Calculated properties

[PBE+D3(BJ)] molybdenite (moly disulfide) (P63/mmc), Cl on the S site, +1.5% biaxial strain in the (0001) plane, 1/16 doping: substitution energy = 1.23 eV
[PBE+D3(BJ)] ZrSnS2Se2 (P2/m): energy of formation = -0.91 eV per atom
[PBE] WMo (Cmmm), (010) surface, 18.0 Å film: density of states within about 0.2 eV of the Fermi level = 0.651 states/eV per atom
[MACE-MPA-0 (machine-learned potential)] MgCd4ZnSe5S (Pm): transverse speed of sound in a polycrystal = 1.789 km/s, elastic Debye temperature = 197.3 K
[rSCAN] Na3Cl2Br (I4/mmm), neutral Cl monovacancy, 30 atoms/cell: theoretical widest gap near the Fermi level = 3.943 eV, theoretical gap between filled and empty levels = 0.493 eV
[PBEsol] HfZr2S6 (P-3m1), (11-20) surface plane, 9.4 Å slab: surface energy = 0.17 J/m²
[PBE0@PBE] MgCdCl4 (P2/c), sheet, 2 layers: theoretical smallest direct gap = 6.335 eV
[PBE0@PBE] ordered GaSe0.625S0.375 (P3m1), neutral Se monovacancy (site 5 of 5), 48 atoms/cell (remark: doubtful: the step to a band edge, which was taken from another method's bands, may not hold here): theoretical widest gap near the Fermi level = 1.703 eV, theoretical gap between filled and empty levels = 1.703 eV